| Compound | Symmetry | System | Theory | Remark | Result |
|---|---|---|---|---|---|
| CdAl2PoTe3 | P1 | (001) surface | HSE06, with the vacuum from r²SCAN+rVV10 | - | HSE06-calculated ionization energy (IE) 6.34 eV; electron affinity χ of the lowest-energy surface calculated with HSE06 4.03 eV |
| orthorhombic Sc2Pt | Pnma | - | r2SCAN | - | heat of formation -1.1 eV atom⁻¹ |
| Si(111) surface with 2/3 ML H and 1/3 ML SH | - | - | LDA | counted from the hydrogen-terminated face | surface stress change 0.154 N/m |
| tetragonal Mg5Pd4Pt2Hg | P4mm | - | r2SCAN | - | heat of formation -0.7 eV atom⁻¹ |